- clean Si(111)-2×2 with adatoms, band of the umbrella of SiH3 bonded to Si (one mode per cell) at the reacting site after the step SiH4(g) → SiH3* + H* (at an adatom and the nearest rest atom (bare Si and bare Si)), 1.5 nm² cell: rev-vdW-DF2 (remark: not checked against measurements; the product may have lower forms) surface-normal component of the infrared intensity per cell 82 km/mol